Calculated properties

compound, space group, system, functional, remark, result
gaseous InMe(NH2), -, name: amido(methyl)indium, binary-encounter-Bethe (BEB) theory on G0W0 levels//ωB97X-D3(BJ), not checked against measurements, ionization rate constant Kiz for Maxwellian electrons at Te = 2 eV 7e-16 m³/s; ionization rate constant Kiz for Maxwellian electrons at Te = 3 eV 4e-15 m³/s; ionization rate constant Kiz for Maxwellian electrons at Te = 5 eV 2e-14 m³/s; ionization rate constant Kiz for Maxwellian electrons at Te = 10 eV 8.7e-14 m³/s
monoclinic HfO2, P21/c, "La on Hf's site next to Zr on Hf's site, net spin 2 μB at charge +1 and 1 μB at charge 0", DD-r²SCAN, the host itself traps this carrier about as well, (1+/0) defect level above the top of the valence band 0.72 eV; (1+/0) defect level below the bottom of the conduction band 5.86 eV
pristine rutile SnO2(110) after adsorption of 7.0 HF/nm², -, 1.29 nm² surface cell, r²SCAN+rVV10, sensitive to the slab's thickness, "mean net atomic charge (Bader) of added F with 1 Sn neighbours -0.75 e; mean bonded F-Sn interatomic distance, added F attached to 1 Sn 1.970 Å"
amorphous Ga-Zn-O with Ga:Zn = 1:1, -, "O atom (bonded to 1 Ga and 3 Zn at 1.84 to 2.13 Å), defect-free, melt-quenched sample 6", r²SCAN with semicore states, such values missed their lab check; a learned potential made the glass, NQCC C_Q for ¹⁷O -3.11 MHz
amorphous SiO2 with 4.1 OH per nm², -, "reaction O-H* + O-Co(iPr-amd)* → (O)2Co* + HiPr-amd (later ligand exchange; following O-H* + Co(iPr-amd)2 → O-Co(iPr-amd)* + HiPr-amd; the grafted Co is bonded to one O of the surface; iPr-amd = N,N'-diisopropylacetamidinato), 1.45 nm² cell", transition-state theory on ωB97M-V//r²SCAN+rVV10, r2SCAN+rVV10 missed its lab check on barriers; a spin crossing wasn't calculated; may be largely strain; one patch of a glass that a learned potential made; the products lie above the transition state; the reference surface isn't in its lowest form, "log k (base 10, s⁻¹) relative to the beginning of the reaction pathway, T = 100 °C 12.0; log k (base 10, s⁻¹) relative to the beginning of the reaction pathway, T = 200 °C 12.1; log k (base 10, s⁻¹) relative to the beginning of the reaction pathway, T = 300 °C 12.1; log k (base 10, s⁻¹) relative to the beginning of the reaction pathway, T = 400 °C 12.2"
reactant complex of the gas-phase insertion MoH2(EtCp)2 + SiH2 → MoH(EtCp)2(SiH3), -, spin-zero state, PW6B95-D3(BJ)//ωB97X-D3(BJ), not checked against measurements, "H(298 K) − ΣH(free reactants, 298 K) -126.2 kJ mol⁻¹"
InP, F-43m, "recoiling In atom, bonded to 4 P, 144-atom cell at 0 K, kicked about 3° off [-1-1-1], 68° from pointing at a bonded neighbour, on a line that passes 2.2 Å from the P atom 4.4 Å ahead, one trajectory after a recoil of 10.9 eV", r²SCAN molecular dynamics, -, "residual In vacancy count 1; residual P vacancy count 0.00; number of surviving interstitials, off-site atoms and antisites 1; number of replacement atoms (excluding antisites) 0.00; distance between the initial and final positions of the primary knock-on atom (PKA) 5.0 Å"
H-terminated Si(001)-(2×1), -, "neutral Sb atom on Si's site, 2.36 nm² supercell", HSE06-D3(BJ)//r²SCAN+rVV10, "a state is metallic, and so sensitive to the k-mesh; its electronic state is in doubt; its k-points omit Γ, so the gap may be too wide", "computed slab gap incl. surface states, Sb in the outermost atomic layer 0.05 eV; computed gap of the thin slab with its surface states (with Sb in the third atomic layer (between the dimer rows)) 0.08 eV; computed gap of the thin slab with its surface states (with Sb in the third atomic layer (under a dimer row)) 0.08 eV; computed gap of the thin slab with its surface states (with Sb in the fourth atomic layer (between the dimer rows)) 0.05 eV; computed gap of the thin slab with its surface states (with Sb in the fourth atomic layer (under a dimer row)) 0.05 eV; computed slab band gap including surface states, with Sb in the sixth atomic layer 0.05 eV"
a-InGaZnO (In:Ga:Zn = 4:1:1), -, "O atom (bonded to 2 In and 1 Ga; 2.30 Å from the defect) at interstitial H (charge +1; as a hydroxyl; nearest metals Ga at 2.3 Å, Ga at 2.6 Å, In at 2.7 Å, Zn at 3.2 Å and In at 3.2 Å)", HSE06 on r²SCAN geometries, such values missed their lab check; a learned potential made the glass, NQCC C_Q for ¹⁷O 5.19 MHz
2H-WSe2, P63/mmc, "defect pair of nitrogen on the selenium site and a selenium vacancy (N_Se–V_Se), 2H polytype, at the measured lattice, charge 0, C1 but nearly C3v symmetry, local vibrational mode: the 3rd highest of 3", RPBE, -, mode frequency (harmonic) 458 cm⁻¹
"bare Ge(100), with buckled dimers (p(2×2))", -, "N atom (in C8H24N4Ta; bonded to 2 C and Ta, and to Ge of the surface) of the adsorbed product of the step Ta(NMe2)5 → Ta(NMe2)4* + NMe2*, coverage 0.78 per nm²", r²SCAN ΔSCF on r²SCAN+rVV10 geometries, "its lab check passed, but had no case like this; the product may have lower forms", "N 1s BE (vs. E_vac of the adsorbate-free surface, one-point calibration to experiment) 404.32 eV"
Al vacancy near the interface of pseudomorphic Al0.25Ga0.75N on GaN(0001), -, "1.0 Å into the Al0.25Ga0.75N from interface 2, the N face, (000-1), of GaN against Al0.25Ga0.75N, at a site bonded to 4 N, Fermi level at the VBM of GaN, against fcc Al", hybrid DFT (HSE06), one site in one model; a hybrid's energy for a metal is a doubtful reference; not checked against measurements, E^f (q = 0) 9.72 eV; E^f (q = -1) 11.10 eV; E^f (q = -2) 12.86 eV; E^f (q = -3) 15.03 eV
interstitial O in amorphous In-Ga-Zn oxide (In:Ga:Zn = 2:1:1), -, "at a site where it rests at charge 0 as a peroxide ion, with O bonded to Ga at 2.01 Å, In at 2.18 Å, and O bonded to In at 2.20 Å, In at 2.21 Å, In at 2.60 Å", HISS, "a learned potential made the glass; not checked against measurements, and a related check on crystals missed; a single hole may be bound too weakly; one site in one model; includes a lasting rearrangement of the glass", effective correlation energy U -0.77 eV
Ir(111) (clean surface), -, "C atom (in C5H5; bonded to H and 2 C, and to Ir of the surface; one of 5 alike) of reacted MgCp2 (split into C5H5Mg (on Ir) and C5H5 (on Ir)), at a coverage of 0.98/nm²", r²SCAN ΔSCF on r²SCAN+rVV10 geometries, not checked against measurements; other products may be lower, "core-level C 1s binding-energy shift (relative to C bonded to H, 2 C and Mg in gaseous MgCp2, after adding the adsorbate-free surface's work function) -0.22 eV; initial-state part of the C 1s shift (relative to C bonded to H, 2 C and Mg in gaseous MgCp2, after adding the adsorbate-free surface's work function) 2.50 eV; final-state (screening) part of the C 1s shift (relative to C bonded to H, 2 C and Mg in gaseous MgCp2, after adding the adsorbate-free surface's work function) -2.72 eV"
diffusion of the pair of substitutional Ag and a vacancy on Al sites in bulk Al3Sc, -, -, DFT-PBEsol, the same calculation in r2SCAN missed its lab check, migration activation energy 1.14 eV
diamond (C), -, "substitutional chlorine impurity (Cl_C), spin magnetic moments of 2 and 1 μB in charge states -1 and -2, respectively", DD-r²SCAN, such values missed their lab check, full width at half maximum of the emission band at 0 K for hole capture at charge -2 0.26 eV